Computed values

SiC [P6$_3$mc, #186], wurtzite phase, under uniaxial tensile stress in the [2-1-10] direction / GGA-PBEsol (remark: the same calculation in r2SCAN missed its lab check) / ideal tensile strength (ITS, first local maximum in true stress) 58.1 GPa